Calculations on a (11-20)-oriented surface of ordered Hg0.5Zn0.5S (P3m1, no. 156) (3.9 Å film) with PET-OMat-S+D3(BJ) (machine-learned potential) yield a specific surface energy of 0.37 J/m2.
Calculations on a (10-10)-oriented surface of intermetallic AuZn (P63/mmc, no. 194) (3.4 Å film) with rev-vdW-DF2 (remark: doubtful: it includes the strain energy of another functional's geometry) yield a specific surface energy of 0.85 J/m2.
With DFT-PBEsol, we obtain for the (100) surface of chalcostibite CuSbS2 (Pnma) (6.0 Å film) a specific surface energy of 0.47 J/m2.
Calculations on a (11-20)-oriented surface of In2CS (P3m1, no. 156) (5.7 Å film) with rSCAN (remark: doubtful: it includes the strain energy of another functional's geometry) yield a specific surface energy of 0.94 J/m2.
Calculations on a (010)-oriented surface of Sr2PbO4-type dicadmium stannate (5.0 Å film) with DFT-PBEsol yield a specific surface energy of 0.93 J/m2.
With DFT-PBE, we obtain for a (010)-oriented surface of ordered W0.5Mo0.5 (Imma, no. 74) (6.7 Å film) (remark: doubtful: it includes the strain energy of another functional's geometry) a specific surface energy of 3.10 J/m2.
Calculations on a (010)-oriented surface of ordered Ta0.5Nb0.5Al3 (C2/m, no. 12) (5.7 Å film) with DFT-PBE (remark: doubtful: it includes the strain energy of another functional's geometry) yield a specific surface energy of 2.10 J/m2.
With PBEsol+U, we obtain for a (001)-oriented surface of alpha-sodium vanadium trioxide (11.1 Å film) (remark: doubtful: it includes the strain energy of another functional's geometry) a specific surface energy of 0.51 J/m2.
With DFT (LDA), we obtain for a (0001)-oriented surface of phenacite-type trigermanium tetranitride (7.7 Å film) (remark: doubtful: it includes the strain energy of another functional's geometry) a specific surface energy of 2.36 J/m2.
Calculations on a (001)-oriented surface of hafnium niobium oxide (HfNbO4) (P21/c, no. 14) (8.0 Å film) with BLYP (remark: doubtful: it includes the strain energy of another functional's geometry) yield a specific surface energy of 1.19 J/m2.
Calculations on a (100)-oriented surface of potassium mercury oxide (K2HgO2) (I4/mmm, no. 139) (7.8 Å film) with PBE+D3(BJ) (remark: doubtful: it includes the strain energy of another functional's geometry) yield a specific surface energy of 0.58 J/m2.
Calculations on a (10-10)-oriented surface of α-ditantalum carbide (P-3m1, no. 164) (10.7 Å film) with DFT-PBE (remark: doubtful: it includes the strain energy of another functional's geometry) yield a specific surface energy of 3.72 J/m2.
With SevenNet-0 (machine-learned potential), we obtain for the (001) surface of rutile MoO2 (P42/mnm) (4.7 Å film) a specific surface energy of 1.61 J/m2.
Calculations on a (100)-oriented surface of bct elemental tin (I4/mmm, no. 139) (6.0 Å film) with LDA (VWN) (remark: doubtful: it includes the strain energy of another functional's geometry) yield a specific surface energy of 0.53 J/m2. As measured, Sn (I41/amd) has a mean surface energy of 0.673 J/m² (at melting point, in vacuum, zero creep).
With DFT-PBEsol, we obtain for a (001)-oriented surface of iron arsenide (FeAs4) (C2/c, no. 15) (14.8 Å film) (remark: doubtful) a specific surface energy of 0.72 J/m2.
Calculations on a (001)-oriented surface of yttrium scandium nitride (YSc2N3) (Cmcm, no. 63) (11.7 Å film) with r2SCAN+D3(BJ)-ATM yield a specific surface energy of 1.32 J/m2.
With PET-MAD-S 1.6 (machine-learned potential), we obtain for a (111)-oriented surface of CaF2-type In2Au (11.6 Å film) a specific surface energy of 0.62 J/m2.
With RPBE, we obtain for the (100) surface of PtNi4 (C2/m) (10.8 Å film) (remark: doubtful: it includes the strain energy of another functional's geometry) a specific surface energy of 2.00 J/m2.
With DFT-PBE, we obtain for a (010)-oriented surface of W2TaCN2 (Amm2, no. 38) (13.2 Å film) a specific surface energy of 2.38 J/m2.
Calculations on a (010)-oriented surface of palladium nickel germanide (PdNiGe2) (P21/m, no. 11) (7.0 Å film) with DFT-PBE (remark: doubtful: it includes the strain energy of another functional's geometry) yield a specific surface energy of 1.32 J/m2.
Calculations on a (110)-oriented surface of stishovite (silicon(IV) oxide) (12.0 Å film) with SevenNet-0 (machine-learned potential) yield a specific surface energy of 1.12 J/m2. As measured, SiO2 (amorphous) has a mean surface energy of 0.26 J/m² (296 K, total surface energy (enthalpy), heat of solution).
Calculations on a (11-20)-oriented surface of Nb2SC MAX phase (P63/mmc, no. 194) (4.9 Å film) with DFT-PBE (remark: doubtful: it includes the strain energy of another functional's geometry) yield a specific surface energy of 1.80 J/m2.
With DFT-PBE, we obtain for a (100)-oriented surface of hafnium cobalt nickel silicide (HfCoNiSi2) (I-4m2, no. 119) (5.6 Å film) a specific surface energy of 2.34 J/m2.
With PET-OMat-S (machine-learned potential), we obtain for a (001)-oriented surface of Fe2As (diiron arsenide) (P4/nmm, no. 129) (5.8 Å film) a specific surface energy of 0.75 J/m2.
With DFT-PBEsol, we obtain for a (110)-oriented surface of CsCl-type RuHf (6.8 Å film) a specific surface energy of 2.61 J/m2.
With PET-MAD-S 1.6 (machine-learned potential), we obtain for a (100)-oriented surface of NbSiAs (P4/nmm, no. 129) (7.0 Å film) a specific surface energy of 2.01 J/m2.
With DFT-PBE, we obtain for the (0001) surface of Ru3Ga (P63/mmc) (10.8 Å film) (remark: doubtful: it includes the strain energy of another functional's geometry) a specific surface energy of 1.56 J/m2.
Calculations on a (11-20)-oriented surface of ordered Ga0.5Al0.5Sb (R3m, no. 160) (4.3 Å film) with PET-OMAD-S+D3(BJ) (machine-learned potential) yield a specific surface energy of 0.73 J/m2.
With PBEsol+D3, we obtain for the (100) surface of In3P2As (I-4m2) (6.4 Å film) (remark: doubtful: it includes the strain energy of another functional's geometry) a specific surface energy of 0.84 J/m2.
With DFT-PBEsol, we obtain for a (11-20)-oriented surface of BaSi2 (barium silicide) (P6/mmm, no. 191) (8.2 Å film) a specific surface energy of 0.52 J/m2.
Calculations on a (001)-oriented surface of intermetallic SrPtIn2 (Cmcm, no. 63) (12.0 Å film) with DFT-PBEsol (remark: doubtful: it includes the strain energy of another functional's geometry) yield a specific surface energy of 1.09 J/m2.
Calculations on the (10-10) surface of 4H-Ag (P63/mmc) (4.9 Å film) with EAM (force field) yield a specific surface energy of 0.65 J/m2. Experimentally, Ag (Fm-3m) has a mean surface energy of 1.14 J/m².